rev-vdW-DF2 run on bare tetragonal SrTiO3(001), SrO-ended, ordered monolayer of the amine C10H6F17N (R-NH2 → RNH2*, R = 1H,1H,2H,2H-perfluorodecyl), molecular coverage 2.2 nm⁻², 2 per periodic cell finished: number of gauche defects in the tails = 1 per cell, average number of bonds to the surface = 1.5 per molecule, average length of the bonds between the molecule's nitrogen and surface strontium = 2.70 Å, bond distance between the adsorbate F and the surface Sr = 2.72 Å
rev-vdW-DF2 run on Rh(111) (clean surface), ordered monolayer of the alcohol C4H10O (R-OH → RO* + ½ H2, R = butyl), molecular coverage 4.6 nm⁻², 2 per periodic cell finished: number of gauche defects in the tails = 0 per cell, average number of bonds to the surface = 2.5 per molecule, average length of the bonds between the molecule's oxygen and surface rhodium = 2.14 Å
rev-vdW-DF2 run on bare (100)-oriented ZrN surface, ordered monolayer of the carboxylic acid C11H5F17O2 (R-COOH → RCOO* + ½ H2, R = 1H,1H,2H,2H-perfluorodecyl), molecular coverage 3.18 nm⁻², 2 per periodic cell finished: number of gauche defects in the tails = 1 per cell, average number of bonds to the surface = 2 per molecule, average length of the bonds between the molecule's oxygen and surface zirconium = 2.22 Å
rev-vdW-DF2 run on Pt(111) (clean surface), ordered monolayer of the alcohol C10H5F17O (R-OH → RO* + ½ H2, R = 1H,1H,2H,2H-perfluorodecyl), molecular coverage 2.5 nm⁻², 1 per periodic cell finished: number of gauche defects in the tails = 0 per cell, average number of bonds to the surface = 1 per molecule, bond distance between the adsorbate O and the surface Pt = 2.00 Å
rev-vdW-DF2 run on bare MgO(100), ordered monolayer of the thiol C12H26S (R-SH → RS* + H*, R = dodecyl, H* on a surface anion), 3.79 molecules per nm², 1 per cell (remark: protons moved, so the layer isn't quite the equation's product) finished: number of gauche defects in the tails = 0 per cell, average number of bonds to the surface = 1 per molecule, bond distance between the adsorbate S and the surface Mg = 2.83 Å
rev-vdW-DF2 run on OH-saturated 4H-SiC(0001), each outermost Si carrying one OH, ordered monolayer of the aminosilane C15H33NSi (O-H* + R-SiMe2(NMe2) → O-SiMe2R* + HNMe2, R = undec-10-enyl), molecular coverage 2.04 nm⁻², 1 per periodic cell (remark: on the hexagonally stacked one of this polytype's two terraces; the reference surface relaxed to a lower form) finished: number of gauche defects in the tails = 0 per cell, average number of bonds to the surface = 1 per molecule, bond distance between the adsorbate Si and the surface O = 1.68 Å
rev-vdW-DF2 run on Al(111) (clean surface), ordered monolayer of the carboxylic acid C11H5F17O2 (R-COOH → RCOO* + ½ H2, R = 1H,1H,2H,2H-perfluorodecyl), molecular coverage 2.42 nm⁻², 1 per periodic cell finished: number of gauche defects in the tails = 0 per cell, average number of bonds to the surface = 2 per molecule, average length of the bonds between the molecule's oxygen and surface aluminum = 1.92 Å
rev-vdW-DF2 run on (001) face of bare monoclinic ZrO2, ordered monolayer of the phosphonic acid C8H19O3P (R-PO(OH)2 → RPO3H* + H*, R = octyl, H* on a surface anion), molecular coverage 2.48 nm⁻², 2 per periodic cell (remark: protons moved, so the layer isn't quite the equation's product; includes a rearrangement of the surface) finished: number of gauche defects in the tails = 0 per cell, average number of bonds to the surface = 4 per molecule, average length of the bonds between the molecule's oxygen and surface zirconium = 2.27 Å